Calculated properties

a free-standing (010) film of 6 cation layers cut from polar orthorhombic (Pca21) HfO2, polar axis c, with 2 HCl taken up on each face per 26 Å² cell by HSE06 on r2SCAN+rVV10 geometries (remark: not checked against measurements; sensitive to the arrangement of H; the k-mesh can miss a band edge) -> Eea relative to the bulk conduction-band edge (mean of both sides) 3.37 eV
polar orthorhombic (Pca21) Hf0.5Zr0.5O2 with Be on 9.38% of the cation sites and compensating vacancies on 4.69% of the O sites, stress-free, one quasi-random Zr15Hf14Be3O61 cell by r2SCAN+rVV10 -> Q_Bader(Be), mean 1.76 e, Q_Bader(Hf), mean 2.72 e, Q_Bader(Zr), mean 2.68 e, Q_Bader(O), mean -1.37 e
gas-phase reaction CFBr3⁻ → CFBr2⁻ + Br by ωB97M-V//ωB97X-D3(BJ) (remark: not checked against measurements) -> 0 K dissociation energy 1.46 eV
single Ru adatom on Ru(0001) with the in-plane lattice compressed by 1.5% in both directions by r2SCAN+rVV10 (remark: functionals disagree on its spin) -> shortest distance to an Ru atom at the most stable adsorption site 2.40 angstrom, adatom height at the lowest-energy site, relative to the outermost atom of the clean surface 1.81 angstrom, Bader charge in the most favourable adsorption site 0.01 e, magnitude of the adatom's Hirshfeld magnetic moment (spin only) at the lowest-energy site 1.47 Bohr magnetons, energy cost of moving from the fcc to the hcp hollow -0.320 eV